Calculated properties

SiO2 on Si(111), Si atom (bonded to 3 O at 1.60 to 1.64 Å and 1 Si at 2.38 Å; 1.3 Å from the defect's centre; 2.2 Å into the amorphous SiO2 from the interface) at an O vacancy (charge 0; 2.2 Å into the amorphous SiO2 from the interface) in a stack / HSE (remark: one small model of the interface) / intrinsic-atomic-orbital (IAO) charge of Si (ground state): 1.36 e